hafnium silicide (Hf₃Si₂) (P4/mbm, No. 127), no spin
functional: r²SCAN
formation energy per atom: -0.84 eV atom⁻¹

SnP2Se6 (R3)
functional: HSE06, with r2SCAN's spin-orbit correction
computed band gap E_g in the photovoltaic cell: 1.34 eV

CuFeO3 (R-3)
functional: DFT (HSE06)
energy gap E_g of the HSE06 starting point for one-shot GW: 1.71 eV

MnP₃O₉ (Cc, No. 9)
functional: the RPA on the spins' coupling (on r2SCAN+U's orbitals)
remark: too small to rank the orders
E_AFM − E_FM (RPA): -1 meV per magnetic atom